Relaxed structures from a DFT study of N on C's site next to O on C's site in SiC (P63mc); 4H polytype, on the C site with 4 Si at 1.89 Å and the C site with 4 Si at 1.88 to 1.90 Å

They can include metastable forms, forms that only their symmetry keeps from distorting, and reference structures, such as a clean host or a free molecule. Many lattices were held, and may come from another functional. Learned potentials proposed many of the starting structures, and made any amorphous part.

A supercell with the defect (78 C, 1 N, 1 O and 80 Si atoms, charge -1), relaxed in r2SCAN:
160
Lattice="-6.1558 10.6622 0 7.6948 -2.6655 -10.0772 -12.3116 -5.3311 0" pbc="T T T"
Si -6.165 -5.311 -10.052
Si -3.04 -5.271 -10.06
Si -4.619 -2.655 -10.073
Si 4.629 -2.67 -10.054
Si 4.616 2.655 -10.074
Si -4.535 -7.417 -9.727
O -10.139 1.917 -8.928
C -6.23 -5.269 -8.179
C -3.035 -5.281 -8.169
C -7.683 -2.689 -8.187
C -4.614 -2.658 -8.184
C 1.518 -2.662 -8.189
C -1.538 -2.641 -8.188
C 4.559 -2.649 -8.182
C -9.173 -0.136 -8.182
C -6.146 -0.004 -8.188
C -3.074 0.01 -8.188
C -0.006 0.008 -8.19
C 3.052 0.006 -8.189
C -7.647 2.669 -8.191
C -4.598 2.668 -8.192
C -1.529 2.676 -8.187
C 1.532 2.662 -8.189
C -6.145 5.333 -8.194
C -3.065 5.336 -8.192
C 0.044 5.382 -8.207
Si -4.692 -6.221 -7.718
Si -9.11 1.639 -7.651
Si -0.012 -3.55 -7.564
Si -7.658 -0.947 -7.552
Si -4.607 -0.884 -7.556
Si -1.538 -0.876 -7.555
Si 1.525 -0.886 -7.558
Si 4.591 -0.875 -7.557
Si -6.128 1.777 -7.56
Si -3.065 1.787 -7.555
Si 0 1.778 -7.554
Si 3.075 1.778 -7.558
Si -4.606 4.446 -7.564
Si 1.549 4.439 -7.555
Si -7.693 4.454 -7.559
Si -1.506 4.471 -7.569
Si -3.097 7.113 -7.558
Si -6.16 -3.546 -7.547
Si -3.068 -3.54 -7.549
Si -0.017 7.211 -7.503
C -7.706 -6.222 -5.662
C -9.236 -3.552 -5.66
C -6.155 -3.548 -5.656
C -3.085 -3.546 -5.661
C -10.785 -0.89 -5.662
C -7.688 -0.894 -5.658
C -4.613 -0.883 -5.658
C -1.539 -0.886 -5.656
C 1.532 -0.89 -5.659
C -9.257 1.772 -5.747
C -6.156 1.775 -5.667
C -3.077 1.778 -5.658
C -0.001 1.769 -5.65
C -10.781 4.436 -5.727
C -7.696 4.444 -5.67
C -4.618 4.441 -5.667
C -1.537 4.437 -5.668
C -6.165 7.107 -5.667
C -3.093 7.105 -5.665
C -12.354 1.762 -5.613
Si -6.149 -5.341 -5.066
Si -9.242 -0.002 -5.063
Si -10.794 2.67 -5.093
Si -7.709 2.666 -5.072
Si -9.254 5.323 -5.073
Si -10.775 -2.663 -5.034
Si -7.693 -2.669 -5.032
Si -4.618 -2.663 -5.035
Si -1.548 -2.669 -5.042
Si -6.153 0.001 -5.036
Si -3.074 0.003 -5.029
Si 0 -0.009 -5.014
Si 3.075 0 -5.036
Si -4.618 2.665 -5.04
Si -1.536 2.661 -5.029
Si -6.16 5.329 -5.044
Si -3.077 5.329 -5.044
Si -0.014 5.329 -5.025
Si -4.624 7.992 -5.042
Si -1.56 7.992 -5.025
C -10.773 -2.661 -3.153
C -9.234 0.008 -3.169
C -10.774 2.664 -3.178
C -7.705 2.662 -3.175
C -4.618 2.661 -3.153
C -12.31 5.327 -3.165
C -9.241 5.324 -3.17
C -6.158 5.326 -3.156
C -3.075 5.321 -3.156
C -7.704 7.986 -3.161
C -4.614 7.983 -3.158
C -9.236 -5.329 -3.15
C -7.694 -2.665 -3.146
C -4.616 -2.665 -3.147
C -12.315 -0.006 -3.139
C -6.153 0.001 -3.149
C -3.069 0 -3.138
C 0.009 -0.032 -3.106
C -1.533 2.65 -3.133
C -13.865 2.668 -3.138
Si -10.768 -4.434 -2.504
Si -7.691 -4.446 -2.523
Si -12.309 -1.778 -2.504
Si -9.231 -1.768 -2.523
Si -6.152 -1.777 -2.517
Si -3.073 -1.779 -2.52
Si -13.854 0.887 -2.516
Si -10.775 0.893 -2.529
Si -7.695 0.892 -2.529
Si -4.611 0.886 -2.513
Si -1.518 0.867 -2.478
Si -6.161 3.549 -2.53
Si -3.076 3.547 -2.517
Si -15.402 3.557 -2.515
Si -12.313 3.552 -2.531
Si -9.243 3.55 -2.535
Si -10.772 6.214 -2.528
Si -7.703 6.207 -2.524
Si -4.614 6.206 -2.516
Si -6.157 8.825 -2.512
N -6.173 8.549 -0.789
C -10.705 -4.35 -0.647
C -12.308 -1.763 -0.612
C -6.137 -1.774 -0.624
C -9.203 -1.733 -0.631
C -13.857 0.892 -0.621
C -10.772 0.896 -0.628
C -7.686 0.901 -0.632
C -4.607 0.884 -0.621
C -1.53 0.883 -0.579
C -9.242 3.547 -0.634
C -6.16 3.548 -0.634
C -15.435 3.564 -0.621
C -12.323 3.556 -0.63
C -3.084 3.553 -0.631
C -13.839 6.223 -0.629
C -10.766 6.218 -0.63
C -7.71 6.191 -0.623
C -4.606 6.198 -0.625
C -9.197 8.883 -0.627
Si -7.683 -2.658 -0.005
Si -9.223 0.026 0.001
Si -6.151 0.004 0
Si -13.873 2.67 -0.002
Si -10.78 2.668 -0.003
Si -7.697 2.67 -0.004
Si -4.62 2.664 -0.001
Si -15.393 5.349 -0.006
Si -12.307 5.335 -0.006
Si -9.236 5.319 -0.001
Si -6.156 5.323 -0.005
Si -10.751 7.996 -0.003
Si -7.66 7.974 -0.029
Si -4.662 7.985 -0.006
